DFT results

Compound; Space group; Method; Result
Na2TlPSe4; I-42m, #121; r2SCAN; effective mass of electrons 2.48 m0
Au2PtZn4; R-3m; PBEsol; "density of states within about 0.2 eV of the Fermi energy 0.219 states/eV per atom; G_VRH 34.34 GPa; Young's modulus (Voigt–Reuss–Hill average) 94.69 GPa; elastic stiffness constant C11 188.1 GPa; elastic stiffness constant C12 121.2 GPa; elastic stiffness constant C13 87.98 GPa"